Crystal, System, Functional, Remark, Result
amorphous InZnO_x (In/Zn = 1/3), "O atom (bonded to 1 In and 3 Zn; 2.77 Å from the defect) at an O vacancy (charge 0; the missing O was bonded to 4 Zn; nearest metals Zn at 1.2 Å, Zn at 1.5 Å, Zn at 2.6 Å, Zn at 3.0 Å and Zn at 3.0 Å)", LAK on r2SCAN geometries, such values missed their lab check; a learned potential made the glass; it may ionize in a larger cell; includes a lasting rearrangement of the glass, quadrupole coupling C_Q of ¹⁷O 2.61 MHz
amorphous GaZnO_x (Ga/Zn = 5/1), "O atom (bonded to 3 Ga and 1 Zn at 1.88 to 2.33 Å), non-defective cell, melt-quench realization 4", r2SCAN, such values missed their lab check; a learned potential made the glass, quadrupole coupling C_Q of ¹⁷O 3.65 MHz; field-gradient asymmetry η 0.44
amorphous Ga-Zn oxide (Ga:Zn = 1:1), "O atom (bonded to 2 Ga and 2 Zn at 1.92 to 2.11 Å), defect-free, quenched sample 6", HSE06 on r2SCAN geometries, such values missed their lab check; a learned potential made the glass, quadrupole coupling C_Q of ¹⁷O 2.01 MHz
amorphous In-Ga-Zn-O (In:Ga:Zn = 1:4:1), "O atom (bonded to 3 Ga; 2.88 Å from the defect) at an O vacancy holding one H (charge +1; as H on metal; the missing O was bonded to 3 Ga; nearest metals Ga at 1.7 Å, Ga at 1.9 Å, Ga at 2.4 Å, Ga at 3.6 Å and Ga at 3.8 Å)", r2SCAN, such values missed their lab check; a learned potential made the glass, quadrupole coupling C_Q of ¹⁷O 4.92 MHz; field-gradient asymmetry η 0.69
amorphous InGaO_x (In/Ga = 2/1), "O atom (bonded to 4 In; 3.19 Å from the defect) at interstitial H (charge +1; as a hydroxyl; nearest metals In at 2.3 Å, Ga at 2.4 Å, Ga at 2.7 Å, In at 3.0 Å and In at 3.2 Å)", HSE06 on r2SCAN geometries, such values missed their lab check; a learned potential made the glass, quadrupole coupling C_Q of ¹⁷O -3.06 MHz
amorphous InGaO_x (In/Ga = 1/2), "O atom (bonded to 1 In and 2 Ga; 2.59 Å from the defect) at an O vacancy with one H 3.6 Å away (charge -1; as H on metal; the missing O was bonded to 1 In and 2 Ga; the metals nearest to the vacant site are In at 1.5 Å, Ga at 1.7 Å, In at 2.5 Å, Ga at 3.0 Å and Ga at 3.3 Å)", r2SCAN, "such values missed their lab check; a learned potential made the glass; metals trap two of the electrons, and in HSE06 such forms are almost never as stable as charge +1; the sign means little, as η is near 1", quadrupole coupling C_Q of ¹⁷O 3.92 MHz; field-gradient asymmetry η 0.90
amorphous In-Ga-Zn-O (In:Ga:Zn = 1:1:4), "O atom (bonded to 1 In and 3 Zn; 2.96 Å from the defect) at an O vacancy (charge 0; the missing O was bonded to 4 Zn; nearest metals Zn at 1.6 Å, Zn at 1.9 Å, Zn at 1.9 Å, Zn at 3.0 Å and In at 3.6 Å)", HSE06 on r2SCAN geometries, such values missed their lab check; a learned potential made the glass, quadrupole coupling C_Q of ¹⁷O 1.74 MHz
amorphous In-Zn oxide (In:Zn = 2:1), "O atom (bonded to 3 In and 1 Zn; 3.28 Å from the defect) at an O vacancy holding one H (charge +1; as H on metal; the missing O was bonded to 3 In and 1 Zn; nearest metals In at 2.3 Å, In at 2.4 Å, In at 2.4 Å, Zn at 2.7 Å and In at 2.9 Å)", LAK on r2SCAN geometries, such values missed their lab check; a learned potential made the glass; the structure isn't a minimum in HSE06; includes a lasting rearrangement of the glass, quadrupole coupling C_Q of ¹⁷O 2.12 MHz
amorphous In-Ga-Zn oxide (In:Ga:Zn = 2:1:3), "O atom (bonded to 1 In, 1 Ga and 2 Zn at 1.86 to 2.26 Å), defect-free, quenched sample 3", HSE06 on r2SCAN geometries, such values missed their lab check; a learned potential made the glass, quadrupole coupling C_Q of ¹⁷O -2.22 MHz
amorphous In-Ga-Zn-O (In:Ga:Zn = 3:1:1), "O atom (bonded to 3 In and 1 Zn; 3.79 Å from the defect) at an O vacancy (charge 0; the missing O was bonded to 3 In and 1 Zn; nearest metals In at 1.8 Å, In at 2.1 Å, Zn at 2.4 Å, In at 2.4 Å and Ga at 2.9 Å)", LAK on r2SCAN geometries, such values missed their lab check; a learned potential made the glass, quadrupole coupling C_Q of ¹⁷O 1.62 MHz
amorphous In-Ga-Zn-O (In:Ga:Zn = 3:2:1), "O atom (bonded to 2 Ga and 1 Zn; to 2 Ga and 2 Zn without the defect; 3.66 Å from the defect) at interstitial H (charge -1; as a hydroxyl; nearest metals Ga at 2.4 Å, In at 2.8 Å, Zn at 2.9 Å, Zn at 3.0 Å and Ga at 3.6 Å)", r2SCAN, "such values missed their lab check; a learned potential made the glass; it may ionize in a larger cell; metals trap two of the electrons, and in HSE06 such forms are almost never as stable as charge +1; includes a lasting rearrangement of the glass; the sign means little, as η is near 1", quadrupole coupling C_Q of ¹⁷O -3.69 MHz; field-gradient asymmetry η 0.97
amorphous Ga-Zn oxide (Ga:Zn = 1:5), "O atom (bonded to 3 Zn; to 4 Zn without the defect; 1.69 Å from the defect) at interstitial H (charge +1; as a hydroxyl; nearest metals Zn at 2.5 Å, Zn at 2.6 Å, Zn at 2.6 Å, Zn at 2.7 Å and Zn at 2.7 Å)", LAK on r2SCAN geometries, such values missed their lab check; a learned potential made the glass; includes a lasting rearrangement of the glass, quadrupole coupling C_Q of ¹⁷O -2.77 MHz
amorphous In-Ga oxide (In:Ga = 1:1), "O atom (neighbours In at 2.04 Å (which has 5 O), In at 2.05 Å (5 O), In at 2.22 Å (5 O); 2.55 Å from the defect) at an O vacancy holding one H (charge -1; as H on metal; the missing O was bonded to 3 In and 1 Ga; nearest metals In at 1.6 Å, Ga at 1.7 Å, In at 2.4 Å, In at 2.4 Å and Ga at 3.6 Å)", HSE06 on r2SCAN geometries, "such values missed their lab check; a learned potential made the glass; metals trap two of the electrons, and in HSE06 such forms are almost never as stable as charge +1; the sign means little, as η is near 1", quadrupole coupling C_Q of ¹⁷O 3.53 MHz; field-gradient asymmetry η 0.96
amorphous InZnO_x (In/Zn = 1/2), "O atom (bonded to 3 In and 1 Zn at 2.00 to 2.17 Å), non-defective cell, melt-quench realization 7", HSE06 on r2SCAN geometries, such values missed their lab check; a learned potential made the glass, quadrupole coupling C_Q of ¹⁷O 1.67 MHz
Ga2O3 in the amorphous phase, "O atom (bonded to 3 Ga; 3.96 Å from the defect) at interstitial H (charge -1; as H on metal; nearest metals Ga at 1.6 Å, Ga at 2.5 Å, Ga at 3.0 Å, Ga at 3.2 Å and Ga at 3.3 Å)", HSE06 on r2SCAN geometries, such values missed their lab check; a learned potential made the glass; usually not the lowest form at this charge; includes a lasting rearrangement of the glass, quadrupole coupling C_Q of ¹⁷O 4.90 MHz
amorphous InZnO_x (In/Zn = 1/5), "O atom (bonded to 2 In and 2 Zn at 1.99 to 2.19 Å), non-defective cell, melt-quench realization 5", HSE06 on r2SCAN geometries, such values missed their lab check; a learned potential made the glass, quadrupole coupling C_Q of ¹⁷O 2.38 MHz
amorphous In-Ga-Zn-O (In:Ga:Zn = 2:1:1), "O atom (bonded to 2 In, 1 Ga and 1 Zn; 3.45 Å from the defect) at an O vacancy with one H 2.6 Å away (charge -1; as H on metal; the missing O was bonded to 2 In and 2 Zn; the metals nearest to the vacant site are Zn at 1.6 Å, In at 1.9 Å, In at 2.1 Å, Zn at 2.5 Å and Zn at 3.5 Å)", r2SCAN, "such values missed their lab check; a learned potential made the glass; metals trap two of the electrons, and in HSE06 such forms are almost never as stable as charge +1", quadrupole coupling C_Q of ¹⁷O 1.42 MHz; field-gradient asymmetry η 0.88
amorphous InZnO_x (In/Zn = 1/1), "O atom (bonded to 3 In and 1 Zn; 2.84 Å from the defect) at interstitial H (charge -1; as H on metal; nearest metals Zn at 1.6 Å, Zn at 1.6 Å, In at 2.9 Å, In at 2.9 Å and In at 3.2 Å)", HSE06 on r2SCAN geometries, such values missed their lab check; a learned potential made the glass; usually not the lowest form at this charge; includes a lasting rearrangement of the glass, quadrupole coupling C_Q of ¹⁷O -3.62 MHz
amorphous In-Ga-Zn-O (In:Ga:Zn = 1:1:2), "O atom (bonded to 2 In and 1 Zn; to 2 In and 2 Zn without the defect; 3.93 Å from the defect) at interstitial H (charge -1; as a hydroxyl; nearest metals Zn at 2.4 Å, Zn at 2.4 Å, Zn at 2.5 Å, Zn at 2.8 Å and In at 2.9 Å)", HSE06 on r2SCAN geometries, "such values missed their lab check; a learned potential made the glass; it may ionize in a larger cell; metals trap two of the electrons, and in HSE06 such forms are almost never as stable as charge +1; includes a lasting rearrangement of the glass", quadrupole coupling C_Q of ¹⁷O 3.50 MHz
amorphous In-Ga-Zn-O (In:Ga:Zn = 2:3:1), "O atom (of a hydroxyl; neighbours Ga at 1.87 Å (which has 4 O), Ga at 2.26 Å (5 O), In at 2.32 Å (6 O); H at 0.993 Å; 0.99 Å from the defect) at interstitial H (charge +1; as a hydroxyl; nearest metals Zn at 2.3 Å, Zn at 2.4 Å, Ga at 2.4 Å, Ga at 2.5 Å and In at 3.0 Å)", r2SCAN, such values missed their lab check; a learned potential made the glass, quadrupole coupling C_Q of ¹⁷O -4.36 MHz; field-gradient asymmetry η 0.68
amorphous InZnO_x (In/Zn = 5/1), "O atom (neighbours In at 2.17 Å (which has 4 O), In at 2.18 Å (5 O), In at 2.19 Å (6 O), In at 2.33 Å (6 O); 3.61 Å from the defect) at an O vacancy holding two H (charge 0; as two H on metals; the missing O was bonded to 2 In and 1 Zn; nearest metals Zn at 1.9 Å, In at 2.2 Å, In at 2.4 Å, Zn at 3.2 Å and In at 3.4 Å)", HSE06 on r2SCAN geometries, such values missed their lab check; a learned potential made the glass; the structure isn't a minimum in HSE06, quadrupole coupling C_Q of ¹⁷O 2.42 MHz; field-gradient asymmetry η 0.64
amorphous InGaO_x (In/Ga = 1/5), "O atom (neighbours Ga at 1.89 Å (which has 4 O), Ga at 1.90 Å (4 O), Ga at 2.02 Å (4 O); 1.98 Å from the defect) at an O vacancy (charge 0; the missing O was bonded to 3 Ga; nearest metals Ga at 1.5 Å, Ga at 1.7 Å, Ga at 1.9 Å, Ga at 3.6 Å and Ga at 3.6 Å)", r2SCAN, such values missed their lab check; a learned potential made the glass, quadrupole coupling C_Q of ¹⁷O 4.63 MHz; field-gradient asymmetry η 0.63
amorphous In-Ga-Zn oxide (In:Ga:Zn = 3:1:2), "O atom (bonded to 1 In and 2 Ga; 3.16 Å from the defect) at an O vacancy holding two H (charge 0; as two H on metals; the missing O was bonded to 1 In and 2 Zn; nearest metals Zn at 2.0 Å, In at 2.0 Å, Zn at 2.3 Å, In at 3.2 Å and Ga at 3.5 Å)", LAK on r2SCAN geometries, such values missed their lab check; a learned potential made the glass, quadrupole coupling C_Q of ¹⁷O 4.78 MHz
amorphous In-Ga-Zn-O (In:Ga:Zn = 1:3:2), "O atom (bonded to 2 Ga and 1 Zn; to 2 Ga and 2 Zn without the defect; 2.27 Å from the defect) at an O vacancy holding two H (charge +2; as one H on metal and a hydroxyl; the missing O was bonded to 2 Ga and 2 Zn; nearest metals Zn at 1.5 Å, Ga at 1.9 Å, Zn at 2.2 Å, Ga at 2.3 Å and Ga at 3.3 Å)", LAK on r2SCAN geometries, "such values missed their lab check; a learned potential made the glass; the sign means little, as η is near 1", quadrupole coupling C_Q of ¹⁷O -4.64 MHz
amorphous GaZnO_x (Ga/Zn = 2/1), "O atom (bonded to 2 Ga and 1 Zn; 3.58 Å from the defect) at an O vacancy (charge +2; the missing O was bonded to 2 Ga and 1 Zn; nearest metals Zn at 2.6 Å, Zn at 3.0 Å, Ga at 3.1 Å, Ga at 3.2 Å and Ga at 3.6 Å)", LAK on r2SCAN geometries, such values missed their lab check; a learned potential made the glass, quadrupole coupling C_Q of ¹⁷O 5.22 MHz
In2O3 in the amorphous phase, "O atom (bonded to 3 In; 3.96 Å from the defect) at interstitial H (charge -1; as H on metal; nearest metals In at 1.9 Å, In at 2.7 Å, In at 2.9 Å, In at 3.1 Å and In at 3.2 Å)", LAK on r2SCAN geometries, such values missed their lab check; a learned potential made the glass; usually not the lowest form at this charge, quadrupole coupling C_Q of ¹⁷O 4.43 MHz
non-crystalline InGaZnO4 formed by cooling at 270 kelvin per picosecond, "O atom (neighbours Zn at 1.91 Å (which has 4 O), In at 2.11 Å (5 O), In at 2.15 Å (3 O); 3.48 Å from the defect) at an O vacancy with one H 4.0 Å away (charge -1; as H on metal; the missing O was bonded to 2 In and 1 Ga; the metals nearest to the vacant site are Zn at 1.7 Å, In at 2.0 Å, In at 2.5 Å, Zn at 3.0 Å and Ga at 3.5 Å)", HSE06 on r2SCAN geometries, "such values missed their lab check; a learned potential made the glass; it may ionize in a larger cell; metals trap two of the electrons, and in HSE06 such forms are almost never as stable as charge +1", quadrupole coupling C_Q of ¹⁷O 5.39 MHz; field-gradient asymmetry η 0.44
amorphous In-Ga-Zn-O (In:Ga:Zn = 5:1:6), "O atom (bonded to 2 In and 2 Zn; 3.52 Å from the defect) at interstitial H (charge +1; as a hydroxyl; nearest metals Zn at 2.4 Å, In at 2.5 Å, In at 2.6 Å, In at 2.7 Å and In at 3.0 Å)", r2SCAN, such values missed their lab check; a learned potential made the glass; the structure isn't a minimum in HSE06, quadrupole coupling C_Q of ¹⁷O 3.32 MHz; field-gradient asymmetry η 0.53